Computed values

According to HSE06+D3, orthorhombic Ge3C6O6N2H14 [P2_12_12, No. 18] has a net spin moment of 0.0 μB per atom.
According to r2SCAN, orthorhombic BaMg2O3 [Immm, No. 71] has a net spin moment of 0.0 μB per atom.